Computed values

| Compound | Case | Theory | Remark | Site-projected moment of In (Hirshfeld scheme) [Bohr magnetons] | N↑ − N↓ [Bohr magnetons] |
|---|---|---|---|---|---|
| one In atom on free-standing monolayer 1T-ZrS2 with one S vacancy in the upper face | where it lands from below | r²SCAN+rVV10 | the spin state depends on the k-mesh | 0.00 | 1 |
| In single atom on pristine 1H-phase WSe₂ monolayer, free-standing | at its adsorption site | r²SCAN+rVV10 | the spin state depends on the k-mesh | 0.02 | 1 |